DFT results

Ru3Ni5 in No. 38; vdW-DF3-opt1; volume per atom: 11.6 Å3/atom
Pd4Pt5 in I4/mmm; EAM (force field); volume per atom: 14.8 Å3/atom
GaBiO3 in No. 2, neutral O self-interstitial, 30-atom cell; r²SCAN; maximum displacement of a host atom from its unrelaxed position: 0.347 angstrom
Ir2BaBAs(100) surface in No. 107, 9.9 Å film; r²SCAN; WF: 3.67 eV